Simulation summary

Q: What does transition-state theory on r2SCAN+rVV10 give for the reaction [C4H7O2]* + Hf(NMe2)4 → NMe2* + [C4H7O2]Hf(NMe2)3* (Hf(NMe2)4 = tetrakis(dimethylamido)hafnium) at a full inhibitor layer of butanoic acid (bound by nPrCOOH + OH* → C4H7O2* + H2O; 5.0 per nm²) on amorphous HfO₂ surface bearing 6.7 OH groups per nm² (1.19 nm² cell, gas at 10 Pa) (remark: not checked against measurements; from a constrained structure, not a true saddle; one patch of a glass that a learned potential made; the final products' energy is unknown; with estimated vibrations)?
A: The log10 of the net rate per site in s⁻¹ at 150 °C, ignoring competing reactions is -38.9, the log10 of the net rate per site in s⁻¹ at 250 °C, ignoring competing reactions is -32.9 and the log10 of the net rate per site in s⁻¹ at 350 °C, ignoring competing reactions is -28.9.